| Crystal | Symmetry | Method | DD-r2SCANH minimum direct gap minus fundamental gap [eV] |
|---|---|---|---|
| ZnGeAsP | I212121 | DD-r2SCANH with spin-orbit coupling | 0.06 |
| CaCu2O4 | I41/a | DD-r2SCANH with spin-orbit coupling | 0.05 |